DFT results

[QSGW] hexagonal InGaO3 (P63/mmc): theoretical lowest direct bandgap = 4.701 eV; vs experiment: InGaO3 (β-Ga2O3 type, C2/m): band gap = 3.3 eV (approximate)
[optPBE-vdW] Al1 Co3 Pt1 (Imm2, orthorhombic): net magnetic moment μ = 0.90 μB per atom
[HSE03+SOC] Ir2 Mg1 Ni1 Zn2 Zr3 (Amm2, orthorhombic): density of electronic states g(E) within roughly 0.2 eV on either side of the Fermi level = 0.558 states/eV per atom
[HSE06] WAlO4 (C2/m), +1.2% biaxial strain in the (001) plane: theoretical bandgap = 2.32 eV
[HSE06] Cs1 O4 Rb2 Rh1 (I-4m2, tetragonal), -1% uniaxial strain along [001]: theoretical bandgap = 1.30 eV
[HSE06] MgPbSn2Se4 (P2/m), +3.6% shear strain between [100] and [010]: strain energy per atom = 4.156 meV per atom, σ_shear = 1.030 GPa
[PET-MAD-S 1.6 (machine-learned potential)] As6 Pb6 Ra1 Sr2 (P-31m, trigonal): bulk modulus K = 35 GPa
[PBEsol] Bi1 Cu2 La1 O2 Te2 (Cmm2, orthorhombic), Cmm2 order (remark: doubtful: it relaxed to a cell whose proportions differ from the given one's by over 8%): formation energy from the elements = -1.26 eV/atom
[r2SCAN] Al6 Ca1 Cu2 Sr1 (Amm2, orthorhombic): cell volume per atom = 19.6 Å3/atom
[PBEsol] Ga2 Ni4 Sc1 Ta1 (P-6m2, hexagonal): formation energy from the elements = -0.52 eV/atom
[PET-OMat-S (machine-learned potential)] Cu5 Ta4 (I4/mmm, tetragonal) (remark: without LO-TO splitting): top zone-centre optical mode = 206 cm⁻¹
[SevenNet-l3i5 (machine-learned potential)] Co4 N1 Ni4 (I4/mmm, tetragonal), +3.6% uniaxial strain along [001], other dimensions held: strain energy per atom = 17.00 meV per atom, uniaxial stress (tension positive) = 14.15 GPa